Calculated properties

At the PET-OMat-S+D3(BJ) (machine-learned potential) level, Mo1 Se4 Te4 W3 (#25) shows a cell volume per atom of 22.5 Å3/atom.